Compound & Space group & System & Theory & Remark & Result & lab value \\
\hline
hexagonal UPtAs & P6$_{3}$/mmc, hexagonal & - & DFT (r2SCAN) & - & energy above competing phases -12 meV/atom; states at Fermi level 0.86 per eV per atom & - \\
monoclinic LiCrF$_{4}$ & P2$_{1}$/c, monoclinic & - & DFT-PBE & - & magnetic moment 0.5 μB per atom & - \\
alpha-NaOH & Cmcm & - & DFT-PBE & - & formation energy -1.3 eV per atom & formation enthalpy -425.61 kJ/mol, or -1.4704 eV/atom (298.15 K) \\
rhombohedral Ta$_{6}$Os$_{3}$Cu & R3m, rhombohedral & - & DFT-PBE & - & volume 16 Å³ per atom & - \\
triclinic Hf$_{7}$O$_{8}$N$_{4}$ & P1, triclinic & gap: HSE06, wavelength: 589, thickness: 500 & r2SCAN+rVV10 with independent particles and HSE06's gap, at 589 nm & - & refractive index at 589 nm, if that lies below the direct gap 2.36; birefringence at 589 nm, if that lies below the direct gap 0.035 & - \\
rhombohedral Pb$_{2}$BiTe$_{4}$ & R-3m, rhombohedral & - & r2SCAN+rVV10 & - & density 7.62 g/cm³; energy above competing phases 51 meV/atom; cohesive energy 3.01 eV/atom & - \\
tetragonal Eu$_{2}$O$_{2}$I & I4/mmm, tetragonal & - & DFT-PBE & - & largest atomic moment 6.28 μB; magnetisation 1.30 T; size of the spin polarisation at Fermi level 100 %; lead of parallel spins over the best other order 1 meV per magnetic atom & - \\
cubic Ti$_{3}$Rh & Pm-3n, cubic & - & DFT (r2SCAN) & - & volume 16 Å³ per atom & - \\
monoclinic ScCr$_{2}$F$_{7}$ & C2/m, monoclinic & - & r2SCAN+U & - & magnetic moment 0.0 μB per atom & - \\
orthorhombic MgMnAlO$_{4}$ & Imma, orthorhombic & - & r2SCAN+U & - & magnetic moment 0.0 μB per atom & - \\
LuNa3Sb2 & Pn-3m & - & hybrid DFT (HSE06) & - & calculated band gap 1.5 eV & - \\
hexagonal Hg$_{3}$AsSe$_{4}$Br & P6$_{3}$mc, hexagonal & - & r2SCAN+rVV10 & - & magnetic moment 0.0 μB per atom & - \\
MgNiGeO4 & Imma & - & r2SCAN+U & - & density 5.05 g/cm³ & - \\
orthorhombic K$_{2}$CoAs$_{2}$ & Cmcm, orthorhombic & - & r2SCAN+rVV10 & the magnetic order is undecided & magnetic moment 0.4 μB per atom & - \\
trigonal AgScP$_{2}$Se$_{6}$ & P-31c, trigonal & - & r2SCAN+D4 & - & magnetic moment 0.0 μB per atom & - \\
ScPtGe & P63/mmc & - & DFT (r2SCAN) & - & calculated band gap 0.0 eV & - \\
tetragonal SmScSi & P4/nmm, tetragonal & - & DFT-PBE & - & shear modulus 40 GPa; Young's modulus 101 GPa & - \\
orthorhombic W$_{3}$CoB$_{3}$ & Cmcm, orthorhombic & - & DFT (r2SCAN) & - & magnetic moment 0.0 μB per atom & - \\
cubic BeAl$_{2}$O$_{4}$ & Fd-3m, cubic & compare: structure & LDA against the same structure & - & energy in LDA above the lower structure in its try's report 53 meV per atom & - \\
Li4ScMgBi3 & C2221 & - & r2SCAN+rVV10 & - & volume 25 Å³ per atom & - \\
hexagonal Na$_{2}$Nb$_{3}$Tc$_{3}$Te$_{6}$ & P-6, hexagonal & - & r2SCAN+rVV10 & - & volume 25 Å³ per atom & - \\
hexagonal Lu$_{5}$Pt$_{3}$B & P6$_{3}$/mcm, hexagonal & - & DFT (r2SCAN) & - & density 13.42 g/cm³; energy above competing phases 175 meV/atom; cohesive energy 5.93 eV/atom; states at Fermi level 0.73 per eV per atom & - \\
rhombohedral Cu$_{2}$AsTe$_{3}$ & R-3, rhombohedral & - & the learned potential PET-MAD, at its own relaxed structure and not DFT's & - & volume in a learned potential, at its own relaxed structure 22.94 Å³ per atom; formation energy in a learned potential, at its own relaxed structures 0.073 eV per atom; energy above rivals in a learned potential, at its own relaxed structures 140 meV per atom & - \\
RuCrO4 & Cmmm & - & DFT (r2SCAN) & - & largest atomic moment 1.95 μB; magnetisation 0.03 T; size of the spin polarisation at Fermi level 64 % & - \\